Computed values

| crystal | theory | dipolar hf parameter b (¹³C, C1) [MHz] |
|---|---|---|
| 3C-SiC:NV⁻ with one back C at an applied strain of (−0.8, −0.8, 0)% | r2SCAN hyperfine tensor | 31.9 |
| OV⁰ defect with cap-site Ge and back-site C in cubic SiC strained by (−0.1%, −1.5%, +2%) | r2SCAN hyperfine tensor | 32.5 |